{"formula": "Sn3Ge2Pb9", "sg": "R3m", "xc": "PBE", "electronic density of states near the Fermi level (within about 0.4 eV) [states/eV per atom]": 0.302}